crystalline V3AlC4 on amorphous ZrO2 with 4.5 O/nm² between them; r2SCAN meta-GGA (remark: a learned potential made the glass; this method failed its lab check); Φm,eff: 3.714 eV
largely disordered ReTl/ZrO2 interface, with 7 O/nm² at the interface; r2SCAN meta-GGA (remark: a learned potential made the glass; this method failed its lab check); Φm,eff: 4.718 eV
crystalline Zn3Ag on amorphous Al2O3 with 2 O/nm² between them; r2SCAN meta-GGA (remark: a learned potential made the glass; this method failed its lab check); Φm,eff: 4.472 eV
crystalline HfMoC2 on amorphous Al2O3; r2SCAN meta-GGA (remark: a learned potential made the glass; this method failed its lab check); Φm,eff: 3.863 eV
crystalline Ti3Ru/HfSiO4 interface, with 7 O/nm² at the interface; r2SCAN meta-GGA (remark: a learned potential made the glass; this method failed its lab check); Φm,eff: 4.031 eV
V3In on amorphous ZrO2; r2SCAN meta-GGA (remark: a learned potential made the glass; this method failed a lab check: effective work function on HfO₂); Φm,eff: 4.001 eV
crystalline NbAlC2/HfSiO4 interface, with 7 O/nm² at the interface; r2SCAN meta-GGA (remark: a learned potential made the glass; this method failed its lab check); Φm,eff: 4.265 eV
crystalline AlOs/Al2O3 interface, with 7 O/nm² at the interface; r2SCAN meta-GGA (remark: a learned potential made the glass; this method failed its lab check); Φm,eff: 4.620 eV